Calculated properties

Compound; Symmetry; Theory; ν of the strongest IR band [1/cm]; Maximum IR mode intensity [km/mol]; IR intensity summed over all modes [km/mol]; Highest infrared-active longitudinal optical mode frequency [1/cm]
CaV2O5; Pmmn; PBEsol+U; 569; 1734; 6470; 997
Mg2FeRuO6; R3; r2SCAN+U and HSE06; 480; 2380; 11913; 755
F6 Ni1 Zr1; R3̄, #148; r2SCAN+U and HSE06; 503; 1410; 2894; 653
Bi1 F7 Ga2 O1; Imm2, #44; r2SCAN; 451; 939; 4190; 717
Eu2GeSe4; P21; PBEsol+U; 272; 246; 1132; 297
Cs1 O2 Tl1; R3̄m, #166; r2SCAN; 223; 1823; 2380; 407
Ho3 Pr1 S6; P2₁/m, #11; r2SCAN; 186; 1546; 4930; 351
Ag1 Cs2 Nb1 Se4; Fddd, #70; r2SCAN+rVV10 and r2SCAN; 309; 247; 613; 323
SLAO; I4mm, #107; r2SCAN; 442; 1676; 5807; 714
Mn1 O2 Zn1; Pna2₁, #33; r2SCAN+U and HSE06; 373; 699; 2032; 578
La2 O11 Ti4; C2/c, #15; r2SCAN; 335; 2168; 23279; 830
Na(H3PO4)(HSO4); P21; r2SCAN+rVV10 and r2SCAN; 2929; 3697; 18817; 3177
MgCdTe2; Cm; r2SCAN+rVV10 and r2SCAN; 255; 139; 762; 279
La6ZnGe2S14; P3; r2SCAN; 253; 2477; 11078; 436
Al1 Fe1 Ir1 Zr1; F4̄3m, #216; r2SCAN; 244; 1913; 2771; 311
Mo1 O6 Sn1 Sr2; P2₁/c, #14; r2SCAN+U and HSE06; 578; 1441; 9974; 754